Simulation summary

low-cristobalite SiO2(101) (single-silanol coverage: 4.9 nm⁻²), loss peak (mostly the O-H stretch of hydrogen-bonded OH2 bonded to Y) in the infrared difference spectrum (after less before, reacting groups only, field normal to the surface, 20 cm-1 line width) of the step Y-O-H* + HfCl4 → Y-O-HfCl3* + HCl (earlier: YCp3 binds at O-H and loses Cp as CpH, then H2O replaces the grafted group's Cp with OH, releasing CpH (twice)), 1.6 nm² surface cell by r2SCAN+rVV10 (remark: not checked against measurements; one OH had gained or lost an atom beforehand, which the equation doesn't show; noisy force constants; the product may have lower forms) -> IR intensity loss per cell (equivalent single line of the same peak height) 140 km/mol
H-saturated Si(100)-2×1 (two H per dimer, one on each Si), loss peak (mostly the Si-H stretch of SiH bonded to three Si) in the infrared difference spectrum (after less before, reacting groups only, field normal to the surface, 20 cm-1 line width) of the step Si-H* + CoCp2 → Si-C5H5* + CoH(C5H5), 1.2 nm² surface cell by r2SCAN+rVV10 (remark: not checked against measurements; the product may have lower forms) -> IR intensity loss per cell (equivalent single line of the same peak height) 53 km/mol